Computed values

crystal & space group & case & method & remark & ⁴⁷Ti isotropic hyperfine coupling constant [MHz] \\
\hline
2H-aluminum nitride & - & Ti_Al–O_N center, charge -1, spin 3/2, about C1 symmetry, nucleus: Ti with 3 N at 2.06 to 2.21 Å and 1 O at 2.16 Å, part of the defect and with the most spin & HSE & transition-metal guests' couplings missed their lab check; much of the isotropic part may be the PAW potential's error; the orbital term is left out, and may be large & 8.34 \\
HfO2 & Pca21 & Ti on Hf's site next to Zr on Hf's site, charge -1, spin 1/2, about C1 symmetry, nucleus: Ti with 7 O at 2.03 to 2.39 Å, part of the defect and with the most spin & DD-PBE0 on HSE06 geometries & transition-metal guests' couplings missed their lab check; much of the isotropic part may be the PAW potential's error; the electron may be partly the host's own; the orbital term is left out, and may be large & 43.1 \\